Computed values

When the reaction SiH2Cl2(g) → SiHCl2* + H* (dissociative adsorption) at the two atoms of one dimer (bare Ge and bare Ge) on biaxially strained (+1.5%) clean Ge(001)-(2×1) (2.64 nm² cell) is calculated with transition-state theory on r2SCAN+rVV10 (remark: this method missed its lab check on barriers), the base-10 logarithm of the per-site rate (s⁻¹, per free site) of barrier crossing from the gas at 1 Torr and 300 °C is 0.6, the base-10 logarithm of the per-site rate (s⁻¹, per free site) of barrier crossing from the gas at 1 Torr and 400 °C is 0.7, the base-10 logarithm of the per-site rate (s⁻¹, per free site) of barrier crossing from the gas at 1 Torr and 500 °C is 0.8, the base-10 logarithm of the rate constant (s⁻¹) at 300 °C, with the adsorbed state as the initial state is 8.3, the base-10 logarithm of the rate constant (s⁻¹) at 400 °C, with the adsorbed state as the initial state is 8.8 and the base-10 logarithm of the rate constant (s⁻¹) at 500 °C, with the adsorbed state as the initial state is 9.2.